First-principles data

- β-Si3N4 (P6_3/m, hexagonal), oxygen in an interstitial position adjacent to a carbon substitutional on nitrogen, charge 0, spin 1/2, on the N site with 3 Si at a mean 1.74 Å, about Cs symmetry, nucleus: N with 3 Si at 1.72 to 1.74 Å, 4.01 Å from the atom with the most spin, mean of 2 alike: hybrid DFT (HSE06) isotropic ¹⁴N hyperfine coupling a 1.11 MHz, axial ¹⁴N hyperfine coupling b (A∥ = a + 2b) 0.84 MHz, quadrupole coupling eQVzz/h of ¹⁴N -2.26 MHz, field-gradient asymmetry η 0.06, net spin on the atom (in its Voronoi cell) 0.013 electrons, net s spin on the atom (in its PAW sphere) 0.001 electrons